First-principles data

At the r2SCAN+SOC level, holes in C₃H₁₁AlOSi (C2/c) (remark: The holes are so heavy that they may hop rather than move in bands, which the calculation assumes) shows a S at carrier concentration 1e+18 cm⁻³ and T = 300 K of 724 μV/K, a S at carrier concentration 1e+19 cm⁻³ and T = 300 K of 525 μV/K, a S at carrier concentration 1e+20 cm⁻³ and T = 300 K of 326 μV/K and a S at carrier concentration 1e+21 cm⁻³ and T = 300 K of 117 μV/K.
According to r2SCAN, RbNaTiO₃ (C2/c) (at 300 K) has a median vg of heat-carrying phonons along the direction of lowest κ of 2.1 km/s and a median lifetime of phonons carrying heat along the worst-conducting direction of 7.7 ps.
At the PBEsol+SOC level, CaCoIrSi₂ (I4̄m2) shows a temperature coefficient of resistivity at 300 K of 0.40 % per K, an electrical resistivity at 77 K of 1.5 micro-ohm cm, a 8 nm wire resistivity at 300 K along the best of three axes of 24 micro-ohm cm, a current-weighted MFP at 300 K of 13 nm, a Drude lifetime τD at T = 300 K of 22 fs and an electronic thermal conductivity from the Wiedemann–Franz law at 300 K of 57 W/(m K).
According to HSE06+SOC, hafnium(IV) nitride (C2/m) has a conductivity-to-relaxation-time ratio (undoped, most conductive direction, 900 K) of 0.00017 ×10¹⁸ per Ω m s, a second-largest principal value of intrinsic σ/τ at 900 K of 9.5e-05 ×10¹⁸ per Ω m s and an undoped σ/τ along the least conducting axis at 900 K of 4.1e-05 ×10¹⁸ per Ω m s.
At the r2SCAN level, Aurivillius-phase calcium bismuth tantalate (Cmc2₁) shows a stiffness coefficient c44 of 78.4 GPa, a stiffness coefficient c55 of 52.4 GPa and a stiffness coefficient c66 of 74.7 GPa.
At the r2SCAN level, CuScZrSe₄ (Imma) (at 600 K) shows an upper cut-off frequency enclosing 50% of the integrated spectral thermal conductivity κ(ω) for 100 nm grains of 42 cm^-1 and an upper cut-off frequency enclosing 90% of the integrated spectral thermal conductivity κ(ω) for 100 nm grains of 130 cm^-1.
At the r2SCAN and r2SCAN+rVV10 level, potassium tetrachloroplatinate (P4/mmm) shows a largest ωLO among the polar modes of 326 cm^-1.
According to r2SCAN and r2SCAN+rVV10, defect chalcopyrite zinc indium selenide (remark: signs depend on the cell's orientation) has an electro-optic tensor element r63 of 4.15 pm/V, an electro-optic tensor element r41 of 3.64 pm/V, an electro-optic tensor element r51 of 0.28 pm/V and an electro-optic tensor element r13 of 0.15 pm/V.